First-principles data

When Cl occupying the oxygen site in a-InGaZnO$_{4}$ is calculated with HISS (remark: a learned potential made the glass; not checked against measurements), the standard deviation over sites of the reaction energy of filling the O vacancy (from ½Cl2, charge 0 when empty and +1 when filled, Fermi level at the conduction band minimum) is 0.64 eV.
When Cl on O's site in amorphous In-Ga-Zn oxide (In:Ga:Zn = 3:1:1) is calculated with r2SCAN (remark: a learned potential made the glass; not checked against measurements), the standard deviation over sites of the reaction energy of filling the O vacancy (from ½Cl2, charge +2 when empty and +1 when filled, Fermi level at the conduction band minimum) is 0.62 eV.
We ran HSE06 on N_O in amorphous Ga-Zn oxide (Ga:Zn = 1:2) (remark: a learned potential made the glass; not checked against measurements, and a related check on crystals missed) and found that its standard deviation over sites of the reaction energy of filling the O vacancy (from ½N2, charge 0 when empty and -1 when filled, Fermi level at the conduction band minimum) is 0.44 eV and its standard deviation over sites of the reaction energy of filling the O vacancy (from ½N2, charge +2 when empty and -1 when filled, Fermi level at the conduction band minimum) is 0.66 eV.